| Compound | Space group | Case | Method | Formation energy [eV] |
|---|---|---|---|---|
| In₃MoZr₄ | P4/mmm, #123 | neutral Mo self-interstitial (Moᵢ), 32-atom simulation cell, with respect to the elemental phases | r2SCAN+SOC | 2.82 |